Computed values

Sn5Si7 [P3m1] by SevenNet-l3i5 (machine-learned potential) (remark: without LO-TO splitting) -> highest Γ-point phonon frequency 411 cm-1
damiaoite (PtIn2) by r2SCAN (remark: without LO-TO splitting) -> highest Γ-point phonon frequency 137 cm-1
MgZnPI, two-dimensional crystal, +1% in-plane uniaxial strain perpendicular to the shortest lattice vector by MACE-MPA-0+D3(BJ) (machine-learned potential) (remark: without LO-TO splitting) -> highest Γ-point phonon frequency 380 cm-1
orthorhombic FeTaSe4 (iron tantalum selenide) [Cmmm] by PET-OMat-S (machine-learned potential) (remark: not the ground state; without LO-TO splitting) -> highest Γ-point phonon frequency 258 cm-1
orthorhombic AlTa2C3 (aluminum tantalum carbide) [Cmcm] by PET-OMat-S (machine-learned potential) (remark: without LO-TO splitting) -> highest Γ-point phonon frequency 700 cm-1
cubic Mg3Sb2P4 [P-43m], under biaxial strain of +3.6% in the (001) plane, other dimensions fixed by r2SCAN (remark: without LO-TO splitting) -> highest Γ-point phonon frequency 291 cm-1
monoclinic Hg3S2Se [C2] by PBE+D3(BJ) (remark: without LO-TO splitting) -> highest Γ-point phonon frequency 323 cm-1
GaBNAs [P-6m2] by LDA (remark: without LO-TO splitting) -> highest Γ-point phonon frequency 943 cm-1
MgMn [Pm-3m] by MACE-MPA-0 (machine-learned potential) (remark: not the ground state; without LO-TO splitting) -> highest Γ-point phonon frequency 236 cm-1
cubic NaLi2Sb (sodium lithium antimonide) [Fm-3m] by PBEsol (remark: without LO-TO splitting) -> highest Γ-point phonon frequency 303 cm-1
hexagonal Ti4InAlN2 (titanium indium aluminum nitride) [P-6m2] by MACE-MPA-0 (machine-learned potential) (remark: without LO-TO splitting) -> highest Γ-point phonon frequency 513 cm-1
tetragonal KMgAs (potassium magnesium arsenide) [P4/nmm] by AM05 (remark: without LO-TO splitting) -> highest Γ-point phonon frequency 299 cm-1
Al2SeS, two-dimensional crystal, in-plane strain: +2%, biaxial by LDA (remark: without LO-TO splitting) -> highest Γ-point phonon frequency 469 cm-1
trigonal CaZnSSe [P3m1] by LDA (remark: without LO-TO splitting) -> highest Γ-point phonon frequency 356 cm-1
trigonal W2Mo2S7Se [P3m1] by GFN1-xTB (tight binding) (remark: without LO-TO splitting) -> highest Γ-point phonon frequency 448 cm-1
monoclinic Hf3NiSi4 (hafnium nickel silicide) [Pm] by PET-OMat-S (machine-learned potential) (remark: without LO-TO splitting) -> highest Γ-point phonon frequency 417 cm-1